Task: estimate the r²SCAN molecular dynamics result for a knocked-on silicon atom in SiC (silicon carbide) [P63mc] (4H polytype, on one of the polytype's inequivalent sites, bonded to 4 C, 192-atom cell at 0 K, kicked along [0 1 -1 0.21], 68° from pointing at a bonded neighbour, on a line that passes 1.7 Å from the Si atom 2.6 Å ahead, one trajectory after a recoil of 24.8 eV).
Answer: distance of the primary knock-on atom (PKA) from its initial position at 38.89 fs 2.86 Å, distance of the primary knock-on atom (PKA) from its initial position at 54.76 fs 3.08 Å, distance of the primary knock-on atom (PKA) from its initial position at 84.01 fs 3.04 Å, distance of the primary knock-on atom (PKA) from its initial position at 123 fs 3.48 Å, distance of the primary knock-on atom (PKA) from its initial position at 184.73 fs 3.86 Å and distance of the primary knock-on atom (PKA) from its initial position at 275.7 fs 3.66 Å